Within MACE-MPA-0 (machine-learned potential), Hf2Ni4Si4Zr in Immm is found to have a G_VRH of 106.4 GPa, an isotropic Young's modulus in the Voigt–Reuss–Hill (VRH) scheme of 264.6 GPa, a νH of 0.243, an isotropic aggregate VP of 6.096 km s⁻¹, a transverse sound velocity vt of the polycrystalline aggregate of 3.552 km s⁻¹ and a Debye temperature (elastic) of 484.1 K.

Within DFT-HSE06, Bi2Li2Th in P-3m1 (2 GPa) is found to have a length of lattice vector a of 4.567 Å, a unit-cell parameter c of 7.454 Å, a mass density of 8.189 g cm⁻³, a mean NN distance of 2.883 Å, a minimum first-shell coordination distance d_min of Li of 2.800 Å and a longest center-to-vertex distance in the Li coordination polyhedron of 3.248 Å.

Within DFT-PBEsol, AuBe5-type Ni5U (under biaxial strain of +3% in the (111) plane) is found to have a volume of 13 Å³/atom.

Ru2Co4Ag in R3m was studied in optPBE-vdW, where its computed band gap equals 0.0 eV.

Sc2SeTe2 in R-3m was studied in rVV10, where its C33 equals 49.96 GPa, its C44 equals 14.18 GPa and its νH equals 0.243.

Within optB88-vdW, Cu2Ni2Zn in R-3m (remark: doubtful: it includes the strain energy of another functional's geometry) is found to have an E_f of 0.0 eV per atom.

Within DD-PBE0, La3LuO9Sc2 in P3m1 is found to have a computed direct band gap of 4.766 eV.

La2NiCuGe2 in P-6m2 (+1% biaxial strain in the (0001) plane) was studied in DFT-PBEsol, where its lattice strain perpendicular to the (0001) planes equals -1.202 %.

Within PET-OMat-S (machine-learned potential), V4CuTe8 in F-43m is found to have a volume of 25 Å³/atom.

Tl2SnF2Cl4 in C2/m (+1% biaxial strain in the (001) plane) was studied in DFT-HSE06, where its computed band gap equals 4.0 eV.

ordered Cs1.5Rb0.25K0.25HgP in Cm was studied in mBEEF, where its directionally averaged hole effective mass (harmonic mean) equals 1.544 m0.

Co2MnNi4Pt in P4/mmm was studied in DFT-HSE06, where its density of states N(E) averaged over approximately EF ± 0.2 eV equals 0.359 states/eV per atom, its spin polarization around the Fermi energy equals -56.93 % and its maximum atom-resolved spin moment equals 3.966 μ_B.